Computed values

* Y2Hf2N3 (space group #12): r2SCAN meta-GGA average volume per atom 15.1 Å3/atom
* NbSiSb (space group #129): DFT (PBEsol) average volume per atom 17.9 Å3/atom